Computed values

formula & system & functional & remark & energy change of the surface reaction, each species adsorbed on its own [eV] \\
\hline
loss of one H atom from adsorbed Si$_2$H$_6$ to the Ir(111) surface, leaving SiH$_3$SiH$_2$* and H*, at a silicon precoverage of 7.8 atoms per nm² & slab area 1.03 × 10⁻¹⁴ cm² per cell & optB88-vdW//rev-vdW-DF2 & not checked against measurements & -1.02 \\